{"formula": "the reaction MoF5* + AlH2* → MoF4* + AlH2F* on Mo(110)", "xc": "rev-vdW-DF2", "remark": "this method missed its lab check", "activation energy relative to the separately adsorbed reactants [eV]": 0.35}
{"formula": "GaEt3 adsorbed on a free monolayer of h-BN", "case": "coverage 0.74 per nm², intact", "xc": "HSE06-D3//r2SCAN+rVV10", "remark": "not checked against measurements", "electronic adsorption energy ΔE_ads, exothermic negative [eV]": -0.72}
{"formula": "Sr:HfO2 in the antipolar Pbca phase, 3.12 cation% Sr, with compensating V_O on 1.56% of O sites", "case": "clamped to the polar phase's (001) plane at -2% biaxial strain, in its own lowest orientation, one quasi-random Hf31SrO63 cell", "xc": "r2SCAN+rVV10", "volume per cation [Å³]": 33.18, "σ_∥ (mean in-plane stress, tensile positive) [GPa]": -0.2}
{"formula": "clean TiN(100)", "case": "reaction MoCl5 → MoCl4* + Cl* at a full inhibitor layer of butanal (bound by butanal → C4H7O* + ½ H2; 5.6 per nm²), less one molecule per cell,, 1.78 nm² cell, gas at 10 Pa", "xc": "transition-state theory on optB88-vdW//r2SCAN+rVV10", "remark": "not checked against measurements; from a constrained structure, not a true saddle; its electronic state is in doubt; the adsorbed precursor is ionized, so this holds only at about one per cell; with estimated vibrations", "log10 of the first-order rate constant for reaction of the adsorbed species, in s⁻¹, at 400 °C": 6.8}
{"formula": "gaseous SnI", "case": "name: tin monoiodide", "xc": "ωB97M-V//ωB97X-D3(BJ)", "proportion of Sn 5p character in the extra electron's orbital in the optimised anion structure [%]": 92, "proportion of I 5p character in the extra electron's orbital in the optimised anion structure [%]": 7, "root-mean-square (RMS) radius of the orbital occupied by the extra electron in the geometry-optimized anion [Å]": 2.1}
{"formula": "water-solvated [MoF2(OH)2(H2O)2] complex", "case": "distorted octahedral, triplet", "xc": "ωB97M-V/SMD//B3LYP-D4 with no outer waters", "smallest Mo–F Wiberg bond index (WBI)": 0.55, "largest WBI among the Mo–F bonds": 0.56, "lowest Mo–OH Wiberg bond index": 0.82, "largest Mo–hydroxide Wiberg bond order": 0.89, "Mo–O_w Wiberg bond index (min)": 0.23, "maximum Mo–OH₂ Wiberg bond index": 0.29}
{"formula": "gas-phase reaction SbCl2(SMe) → SbCl2 + SMe", "xc": "a collision-limit estimate on ωB97M(2)//PBE0-D3(BJ)", "remark": "not checked against measurements", "upper bound on log10(k∞/s⁻¹) at 200 °C": -8.8, "upper bound on log10(k∞/s⁻¹) at 300 °C": -4.1, "upper bound on log10(k∞/s⁻¹) at 400 °C": -0.7}
{"formula": "α-cristobalite SiO2(101) at a coverage of 4.9 NH2 nm⁻²", "case": "reaction N-H* + AlMe2(OiPr) → N-AlMe(OiPr)* + CH4 (first ligand exchange), 1.63 nm² cell", "xc": "r2SCAN+rVV10", "remark": "not checked against measurements; the surface is metastable, as it has a lower form", "pre-reaction adsorption energy, negative when bound [eV]": -1.66, "reaction energy with both reactants and products at infinite separation [eV]": -2.28, "reaction energy from separated reactants to separated products, best site found [eV]": -2.39, "reaction energy excluding product desorption (separated reactants to adsorbed products) [eV]": -2.43, "E_des (product) [eV]": 0.15}